Simulation summary

free-standing (111) slab of polar orthorhombic (Pca21) ZrO₂ with 5 cation layers, polar axis: c, in-plane lattice: relaxed, reference area: as cut, adsorbates: none
functional: r²SCAN+rVV10
remark: not checked against measurements; the k-mesh can miss a band edge
E_ea relative to the bulk conduction-band edge (positively polarised face): 2.27 eV
electron affinity χ of the negatively poled surface, referenced to the bulk conduction band minimum: 3.83 eV

vacuum-separated HfO₂ (011) slab containing 3 cation layers and constructed from the monoclinic structure (space group P21/c), before adsorption
functional: HSE06 on r²SCAN+rVV10 geometries
remark: not checked against measurements; the k-mesh can miss a band edge
electron affinity from the bulk band edge for the surface with the higher vacuum level: 2.27 eV
χ (bulk CBM, lower-E_vac side): 1.57 eV

vacuum-separated Hf₀.₅Zr₀.₅O₂ (1̄01) slab containing 8 cation layers and constructed from the monoclinic structure (space group P21/c), alternating planes of hafnium and zirconium, 1 by 2 cell, pristine surfaces
functional: r²SCAN+rVV10
remark: not checked against measurements; the k-mesh can miss a band edge
EA (bulk band edge, mean of both faces): 2.43 eV

free-standing slab model of the anatase (I41/amd) TiO₂ (112) surface containing 4 cation layers, before adsorption
functional: HSE06 on r²SCAN+rVV10 geometries
remark: not checked against measurements; the k-mesh can miss a band edge
EA (bulk band edge, mean of both faces): 5.25 eV